Computed values

## Hf4ZrNi5 (P4/mmm)
PET-OMat-S (machine-learned potential) results
lowest q = 0 optical phonon frequency ν_opt (minus sign if imaginary): 30.44 1/cm

## HfWO5 (No. 12), under uniaxial strain of +0.5% in the [001] direction
AM05 results
mean atomic volume: 14 A^3/atom

## Cs2SnF2Br4 (No. 12)
B3PW91 results
calculated minimum direct energy gap: 4.107 eV

## Sc3VCo4 (R-3m)
DFT (PBEsol) results
net magnetization: 0.3 μB per atom

## La2C2As4ClF (No. 6)
DFT (r2SCAN) results
mean atomic volume: 25 A^3/atom

## MnSbS2Br (C2/m), -3% biaxial strain in the (001) plane
MACE-MPA-0 (machine-learned potential) results
strain energy per atom: 9.653 meV atom⁻¹
mean in-plane stress σ_∥ (positive = tensile): -2.180 GPa

## S (elemental sulfur) (No. 136)
HSE06+D3(BJ) results
calculated bandgap: 0.0 eV
expt.: S (native sulfur, Fddd): band gap 2.6 eV (approximate)

## MoMg6 (Fm-3m)
DFT (r2SCAN) results
ρ_calc: 2.615 g/cm³
mean nearest-neighbor separation: 3.005 Å
lattice parameter a: 8.501 Å
avg. NN distance at the Mo site (12 neighbors): 3.005 Å

## GaAl4BSb6 (No. 156)
DFT (r2SCAN) results
formation energy per atom: -0.1 eV per atom

## Pb2NbTaO6 (No. 123), pressure: 12 GPa
hybrid DFT (HSE06) results
density of states N(E) averaged over approximately E_F ± 0.2 eV: 0.266 states/eV per atom

## MgBi2Te4 (No. 166)
DFT (PBEsol) results
calculated minimum direct energy gap: 0.669 eV

## KGdSSe (R3m)
DFT (r2SCAN) results
Debye temperature derived from elastic moduli: 265.8 K